DFT results

Task: estimate the r²SCAN+rVV10 result for a Si atom (in SiH3; bonded to 3 H, and to O of the surface) of the adsorbed product of the step O-H* + SiH3(NiPr2) → O-SiH3* + HNiPr2 on GaN(0001), with OH on three in four of the top Ga atoms and H2O on the rest (coverage 0.95 per nm²) (remark: the slab has an unscreened polarization field; the surface is metastable, as it has a lower form; the product may have lower forms).
Answer: length of the shortest silicon–hydrogen bond 1.48 Å, length of the longest silicon–hydrogen bond 1.50 Å, d(Si–O_surf) 1.61 Å and vertical position with respect to the top non-H surface atom prior to adsorption 1.5 Å